DFT results

[PET-OMat-S (machine-learned potential)] Hf4Ga3Si5 (space group No. 8): lowest zone-center optical phonon frequency (negative if imaginary) = 85.46 cm⁻¹
[PBEsol] TiGeSi2O8 (space group Immm), +1.6% biaxial strain in the (001) plane, other dimensions held: lowest zone-center optical phonon frequency (negative if imaginary) = 115.1 cm⁻¹, average ε∞ = 4.912, long-wavelength index of refraction (isotropic average) = 2.216
[r2SCAN] Cu2HgSiS4 (space group No. 121): lowest zone-center optical phonon frequency (negative if imaginary) = 44.79 cm⁻¹, lattice thermal conductivity (κxx + κyy + κzz)/3 at 300 K = 1.871 W/m-K, basal-plane (⊥ c) lattice thermal conductivity at T = 300 K = 2.180 W/m-K, mean phonon thermal conductivity κph at 300 K, excluding phonon-isotope scattering = 1.880 W/m-K
[HSE06] LiCuGa2Se2S2 (space group No. 5), biaxial ε∥ = +1.2%, (010) plane: lowest zone-center optical phonon frequency (negative if imaginary) = 74.06 cm⁻¹
[PET-MAD-S 1.6 (machine-learned potential)] ordered In0.5Ga0.5P (space group No. 160): lowest zone-center optical phonon frequency (negative if imaginary) = 48.14 cm⁻¹
[LDA] W4CuGa (space group No. 97): lowest zone-center optical phonon frequency (negative if imaginary) = 82.81 cm⁻¹
[PET-MAD-S 1.6 (machine-learned potential)] MoRu5Al4 (space group No. 123): lowest zone-center optical phonon frequency (negative if imaginary) = 75.70 cm⁻¹
[Stillinger-Weber (force field)] ordered Cd0.2Zn0.8Se0.8Te0.2 (space group No. 160), (11-20) plane strained biaxially by +1.6%, remaining dimensions unchanged: lowest zone-center optical phonon frequency (negative if imaginary) = 38.52 cm⁻¹